Calculated properties

formula  space group  theory  remark  result
tetragonal CdAuAgSiS₄  I4̄  r2SCAN+SOC  doubtful  directional harmonic mean hole mass ⟨1/m_h*⟩⁻¹ 0.478 mₑ
tetragonal CuAgBa₂Te₂F₂  P4̄m2  LDA  -  directional harmonic mean hole mass ⟨1/m_h*⟩⁻¹ 0.440 mₑ
monoclinic silver copper gallium fluoride Ag₂CuGaF₆  C2/m  MGGAC  doubtful  directional harmonic mean hole mass ⟨1/m_h*⟩⁻¹ 3.885 mₑ
tetragonal PbMg₂SiSb₄  I4̄  TASK  -  directional harmonic mean hole mass ⟨1/m_h*⟩⁻¹ 0.198 mₑ
trigonal cesium aluminum bismuth hydride CsAlBiH  P3m1  PBEsol  -  directional harmonic mean hole mass ⟨1/m_h*⟩⁻¹ 0.104 mₑ; polycrystalline shear modulus in the Voigt-Reuss-Hill approximation 14.44 GPa; polycrystalline Young's modulus (Hill) 36.10 GPa; second-order elastic constant C11 58.30 GPa; second-order elastic constant C12 18.29 GPa
BeMn3Te4  Cm  PBEsol  -  directional harmonic mean hole mass ⟨1/m_h*⟩⁻¹ 1.256 mₑ; polycrystalline shear modulus in the Voigt-Reuss-Hill approximation 12.90 GPa; polycrystalline Young's modulus (Hill) 35.13 GPa; largest local spin magnetic moment μ_spin 4.091 μ_B; Poisson's ratio (Hill) 0.362; polycrystalline longitudinal sound velocity 3.360 km s⁻¹
Sr2SI2  P-3m1  vdW-DF2  -  directional harmonic mean hole mass ⟨1/m_h*⟩⁻¹ 0.746 mₑ; polycrystalline shear modulus in the Voigt-Reuss-Hill approximation 9.19 GPa; polycrystalline Young's modulus (Hill) 23.59 GPa; second-order elastic constant C11 40.98 GPa; second-order elastic constant C12 12.55 GPa
Nb4N4SO3  P1  LDA  -  directional harmonic mean hole mass ⟨1/m_h*⟩⁻¹ 0.967 mₑ; mixing enthalpy with respect to P21/c NbNO and P21/c NbNS 112.7 meV/atom
tetragonal Ga₄GeP₂Se  I4̄2m  r2SCAN  -  directional harmonic mean hole mass ⟨1/m_h*⟩⁻¹ 0.197 mₑ
SrSn5Te6  C2/m  r2SCAN  -  directional harmonic mean hole mass ⟨1/m_h*⟩⁻¹ 0.100 mₑ
monoclinic ordered Ga₂Se₁.₅S₀.₅Te  Cm  WC  -  directional harmonic mean hole mass ⟨1/m_h*⟩⁻¹ 0.429 mₑ
orthorhombic gallium aluminum arsenide GaAl₂As₃  C222₁  PBEsol  -  directional harmonic mean hole mass ⟨1/m_h*⟩⁻¹ 0.184 mₑ; polycrystalline shear modulus in the Voigt-Reuss-Hill approximation 40.44 GPa; polycrystalline Young's modulus (Hill) 102.0 GPa; Poisson's ratio (Hill) 0.262; Vickers hardness predicted by an empirical model 6.107 GPa